DFT results

Formula & Space group & Theory & Result \\
\hline
SrCdGeS4 & I-4 & r2SCAN & cell volume per atom 24.7 Å3/atom \\
400 °C-annealed InAs with a GaAs content of 47% and magnesium doping of 10^19.3 cm⁻³ (growth conditions: 600 °C, anion share 0.85, 10^−1 bar hydrogen) & - & VASP (PBEsol) & log10 p (cm^-3) 19.30; log₁₀ solid solubility (cm⁻³) 19.54; supersaturation in energy terms -0.0805 eV \\
O-bridged dimer H3CO–Si–O–Si(NH)–OH (strain ε = +1.5%) & - & PBE & strain and steric energy 0.36 eV per dimer; ionisation potential 4.59 eV \\
VNaN2 & #64 & r2SCAN & calculated VBM–CBM gap 1.09 eV \\